With r²SCAN+rVV10//rev-vdW-DF2, we obtain for RuCl(CO)2* → Ru(CO)2* + Cl* on Ru(0001) (remark: the same calculation in rev-vdW-DF2 missed its lab check) an E_a from the adsorbed reactant of 0.07 eV.

With r²SCAN+rVV10//rev-vdW-DF2, we obtain for the reaction MoH2Cp2* → MoH2(Cp)* + (Cp)* on Mo(321) (remark: the same calculation in rev-vdW-DF2 missed its lab check; the saddle has no imaginary mode on a rigid slab; it probably has a faster way to split) an E_a from the adsorbed reactant of 0.00 eV and an apparent activation barrier, referenced to the gas-phase reactant of -5.06 eV.